DFT results

- (100)-oriented MgCdZn<sub>3</sub>Te<sub>5</sub> surface (Imm2, #44), 4.4 Å film: LDA surface formation energy 0.39 J/m^2
- (100)-oriented LaCuS<sub>2</sub> surface (Pnma, #62), 7.2 Å film: HSE06 surface formation energy 0.49 J/m^2
- (010)-oriented monoclinic Pt<sub>3</sub>Si surface, 3.9 Å film: PET-OMat-S (machine-learned potential) surface formation energy 1.56 J/m^2
- (110)-oriented Hf<sub>5</sub>Se<sub>4</sub> surface (I4/m, #87), 14.6 Å film: r²SCAN surface formation energy 0.65 J/m^2
- (100)-oriented PdGeBi surface (C2/m, #12), 13.1 Å film: r²SCAN surface formation energy 0.50 J/m^2
- (0001)-oriented hexagonal close-packed Ba surface, 10.7 Å film: PBEsol surface formation energy 0.37 J/m^2
- (010)-oriented Mn<sub>2</sub>ZrWO<sub>8</sub> surface (Cmmm, #65), 10.5 Å film: MACE-MPA-0 (machine-learned potential) (remark: not the ground state) surface formation energy 0.17 J/m^2
- (11-20)-oriented InAsF<sub>6</sub> surface (R-3, #148), 11.4 Å film: HSE06 surface formation energy 0.06 J/m^2
- (110)-oriented BaCaAu<sub>2</sub> surface (P4/mmm, #123), 10.6 Å film: MACE-MPA-0 (machine-learned potential) surface formation energy 0.39 J/m^2
- SnGeTe3 (Ima2), (010) surface, 18.9 Å film: HSE12 (remark: doubtful: it includes the strain energy of another functional's geometry) surface formation energy 0.08 J/m^2
- (110)-oriented Zr<sub>3</sub>GaN surface (Cmcm, #63), 9.7 Å film: r2SCAN+D3(BJ)-ATM (remark: doubtful: it includes the strain energy of another functional's geometry) surface formation energy 2.37 J/m^2
- KNa2CrO4 (I-42m), (100) surface, 14.4 Å film: r2SCAN+rVV10 (remark: doubtful: it includes the strain energy of another functional's geometry) surface formation energy 0.60 J/m^2
- (100)-oriented VNi<sub>5</sub> surface (Cmmm, #65), 3.5 Å film: r2SCAN+rVV10 surface formation energy 2.99 J/m^2
- (110)-oriented RbKCdO<sub>2</sub> surface (I4mm, #107), 11.3 Å film: PBEsol surface formation energy 0.16 J/m^2
- (010)-oriented monoclinic CeNbO<sub>4</sub> surface, 5.6 Å film: PBEsol+SOC surface formation energy 1.22 J/m^2
- (0001)-oriented Ta surface (P6<sub>3</sub>/mmc, #194), 13.7 Å film: MS0 (remark: doubtful: it includes the strain energy of another functional's geometry) surface formation energy 3.57 J/m^2 [measured: Ta (Im-3m): mean surface energy 2.5 J/m² (solid-vapor, at the melting point)]
- (10-10)-oriented BaLa<sub>2</sub>Se<sub>3</sub> surface (P-3m1, #164), 15.0 Å film: AM05 (remark: doubtful: it includes the strain energy of another functional's geometry) surface formation energy 1.16 J/m^2
- GaAlS2Se (Cm), (010) surface, 11.2 Å film: r2SCAN+rVV10 surface formation energy 0.55 J/m^2
- (11-20)-oriented NiCuSn<sub>6</sub> surface (R-3, #148), 9.3 Å film: PBEsol surface formation energy 0.72 J/m^2
- (110)-oriented Rh<sub>2</sub>CoAl surface (Fm-3m, #225), 8.3 Å film: SevenNet-l3i5 (machine-learned potential) surface formation energy 1.91 J/m^2
- Au6In3Sb2 (P21/c), (001) surface, 4.9 Å film: HISS (remark: doubtful: it includes the strain energy of another functional's geometry) surface formation energy 0.49 J/m^2
- (110)-oriented Sr<sub>2</sub>Ca surface (I4/mmm, #139), 11.6 Å film: r2SCAN+D4 surface formation energy 0.42 J/m^2
- (100)-oriented CaMg<sub>2</sub>Cu<sub>4</sub> surface (I4/mmm, #139), 16.4 Å film: HSE06 (remark: doubtful: it includes the strain energy of another functional's geometry) surface formation energy 1.10 J/m^2
- (11-20)-oriented Ti<sub>6</sub>Ta<sub>2</sub>Mo surface (P-3, #147), 7.8 Å film: HSE06 (remark: doubtful: it includes the strain energy of another functional's geometry) surface formation energy 2.35 J/m^2